Simulation summary

| crystal | space group | theory | ΔH<sub>f</sub> [eV/atom] |
|---|---|---|---|
| F8 Ge3 | P2<sub>1</sub>/c, #14 | r2SCAN+rVV10 | -2.42 |